Computed values

- amorphous oxide with a metal composition of In:Ga:Zn = 5:1:6, In atom (with a share of the trapped electrons; neighbours O at 2.07, 2.13, 2.18 and 2.28 Å; nearest metal Ga at 2.70 Å; 1.83 Å from the defect) at an O vacancy (charge 0; the missing O was bonded to 2 In, 1 Ga and 1 Zn; nearest metals Ga at 1.6 Å, In at 1.8 Å, Zn at 2.3 Å, In at 2.7 Å and In at 3.5 Å): HSE06 on r²SCAN geometries (remark: such values missed their lab check, which had only other elements; a learned potential made the glass) ¹¹⁵In NMR quadrupolar coupling parameter C_Q 374 MHz, quadrupole asymmetry parameter η 0.26
- amorphous oxide with a metal composition of In:Ga:Zn = 5:1:3, In atom (with a share of the trapped electrons; neighbours O at 2.10, 2.11, 2.28 and 2.30 Å; nearest metal In at 2.80 Å; 2.7 Å from the defect) at interstitial H (charge -1; as a hydroxyl; nearest metals Ga at 2.4 Å, Ga at 2.6 Å, Zn at 2.6 Å, In at 2.7 Å and In at 2.8 Å): DFT (r2SCAN) (remark: such values missed their lab check, which had only other elements; a learned potential made the glass; it may ionize in a larger cell; metals trap two of the electrons, and in HSE06 such forms are almost never as stable as charge +1; includes a lasting rearrangement of the glass) ¹¹⁵In NMR quadrupolar coupling parameter C_Q 275 MHz, quadrupole asymmetry parameter η 0.38
- amorphous oxide with a metal composition of In:Ga:Zn = 2:2:1, In atom (with a share of the trapped electrons; neighbours O at 2.13, 2.15, 2.16 and 2.44 Å; nearest metal Ga at 2.69 Å; 3.5 Å from the defect) at interstitial H (charge -1; as a hydroxyl; nearest metals Zn at 2.5 Å, In at 2.6 Å, In at 2.6 Å, Zn at 2.9 Å and Ga at 3.0 Å): HSE06 on r²SCAN geometries (remark: such values missed their lab check, which had only other elements; a learned potential made the glass; metals trap two of the electrons, and in HSE06 such forms are almost never as stable as charge +1; includes a lasting rearrangement of the glass; the sign means little, as η is near 1) ¹¹⁵In NMR quadrupolar coupling parameter C_Q 222 MHz, quadrupole asymmetry parameter η 0.94
- amorphous InGaZnO4 cooled from the melt at 270 K/ps, In atom (with a share of the trapped electrons; neighbours O at 2.09, 2.13 and 2.36 Å; nearest metal In at 2.74 Å; 2.5 Å from the defect) at an O vacancy holding one H (charge -1; as H on metal; the missing O was bonded to 2 In and 2 Zn; nearest metals Zn at 1.9 Å, In at 2.0 Å, In at 2.5 Å, Zn at 2.8 Å and In at 3.5 Å): DFT (r2SCAN) (remark: such values missed their lab check, which had only other elements; a learned potential made the glass; metals trap two of the electrons, and in HSE06 such forms are almost never as stable as charge +1; includes a lasting rearrangement of the glass) ¹¹⁵In NMR quadrupolar coupling parameter C_Q -408 MHz, quadrupole asymmetry parameter η 0.83
- a-In-Zn-O (cation ratio In:Zn = 1:1), In atom (bonded to 5 O; 3.16 Å from the defect) at interstitial H (charge +1; as a hydroxyl; nearest metals Zn at 2.4 Å, In at 2.5 Å, Zn at 2.6 Å, In at 2.7 Å and Zn at 2.7 Å): HSE06 on r²SCAN geometries (remark: such values missed their lab check, which had only other elements; a learned potential made the glass; includes a lasting rearrangement of the glass) ¹¹⁵In NMR quadrupolar coupling parameter C_Q -331 MHz
- amorphous oxide with a metal composition of In:Ga:Zn = 3:1:1, In atom (bonded to 5 O; 3.86 Å from the defect) at an O vacancy (charge 0; the missing O was bonded to 2 In and 2 Zn; nearest metals In at 1.8 Å, Zn at 2.0 Å, Zn at 2.1 Å, In at 2.4 Å and Zn at 3.2 Å): LAK on r²SCAN geometries (remark: such values missed their lab check, which had only other elements; a learned potential made the glass; the sign means little, as η is near 1) ¹¹⁵In NMR quadrupolar coupling parameter C_Q -207 MHz
- amorphous In2O3, In atom (bonded to 6 O; 3.20 Å from the defect) at interstitial H (charge +1; as a hydroxyl; nearest metals In at 2.6 Å, In at 2.6 Å, In at 2.9 Å, In at 3.0 Å and In at 3.2 Å): HSE06 on r²SCAN geometries (remark: such values missed their lab check, which had only other elements; a learned potential made the glass) ¹¹⁵In NMR quadrupolar coupling parameter C_Q 114 MHz
- amorphous oxide with a metal composition of In:Ga:Zn = 2:1:3, In atom (bonded to 5 O; 3.14 Å from the defect) at an O vacancy (charge +2; the missing O was bonded to 1 In and 2 Zn; nearest metals Zn at 2.2 Å, Zn at 2.3 Å, In at 2.4 Å, Zn at 3.1 Å and In at 3.1 Å): LAK on r²SCAN geometries (remark: such values missed their lab check, which had only other elements; a learned potential made the glass) ¹¹⁵In NMR quadrupolar coupling parameter C_Q -272 MHz
- amorphous oxide with a metal composition of In:Ga:Zn = 4:1:1, In atom (bonded to 5 O at 2.05 to 2.26 Å), undefected host, quenched structure no. 2: HSE06 on r²SCAN geometries (remark: such values missed their lab check, which had only other elements; a learned potential made the glass) ¹¹⁵In NMR quadrupolar coupling parameter C_Q -378 MHz
- amorphous oxide with a metal composition of In:Ga:Zn = 2:3:1, In atom (bonded to 5 O and 1 H; to 6 O without the defect; 1.80 Å from the defect) at an O vacancy holding two H (charge 0; as two H on metals; the missing O was bonded to 2 In, 1 Ga and 1 Zn; nearest metals In at 1.8 Å, Ga at 2.1 Å, Zn at 2.4 Å, In at 2.4 Å and In at 3.4 Å): LAK on r²SCAN geometries (remark: such values missed their lab check, which had only other elements; a learned potential made the glass) ¹¹⁵In NMR quadrupolar coupling parameter C_Q 195 MHz
- amorphous oxide with a metal composition of In:Ga:Zn = 1:4:1, In atom (with a share of the trapped electrons; neighbours O at 2.10, 2.13 and 2.59 Å; nearest metal In at 2.88 Å; 2.77 Å from the defect) at interstitial H (charge -1; as a hydroxyl; nearest metals Ga at 2.6 Å, In at 2.7 Å, In at 2.8 Å, In at 2.9 Å and Zn at 2.9 Å): DFT (r2SCAN) (remark: such values missed their lab check, which had only other elements; a learned potential made the glass; metals trap two of the electrons, and in HSE06 such forms are almost never as stable as charge +1; includes a lasting rearrangement of the glass) ¹¹⁵In NMR quadrupolar coupling parameter C_Q -496 MHz, quadrupole asymmetry parameter η 0.89
- a-In-Ga-O (cation ratio In:Ga = 2:1), In atom (with a share of the trapped electrons; neighbours O at 2.10, 2.18 and 2.40 Å; H at 2.11 Å; nearest metal In at 2.82 Å; 1.4 Å from the defect) at an O vacancy holding one H (charge -1; as H on metal; the missing O was bonded to 2 In and 1 Ga; nearest metals In at 1.4 Å, In at 1.9 Å, Ga at 2.2 Å, In at 3.4 Å and In at 3.4 Å): DFT (r2SCAN) (remark: such values missed their lab check, which had only other elements; a learned potential made the glass; metals trap two of the electrons, and in HSE06 such forms are almost never as stable as charge +1) ¹¹⁵In NMR quadrupolar coupling parameter C_Q -349 MHz, quadrupole asymmetry parameter η 0.53